First-principles data

Compound  System  Functional  r(Rh···P) of the scissile bond in the transition structure [Å]  Absolute value of the transition-state imaginary frequency, frozen slab [cm^-1]  net QTAIM charge on the adsorbate in the transition state [e]  Zero-point energy contribution to the forward activation barrier [eV]
dissociation step *RhCl(PF3)2 → *RhCl(PF3) + *PF3 on Cl/Rh(211) with 5.6 Cl atoms per nm² already on the surface  simulation cell of 1.78 nm² in the surface plane  rev-vdW-DF2  3.22  27  -0.13  0.00